DFT results

| crystal | space group | method | cell volume per atom [Å3/atom] |
|---|---|---|---|
| Zr₂GeAsTe₂ | P4̄m2 | r2SCAN+rVV10 | 23.8 |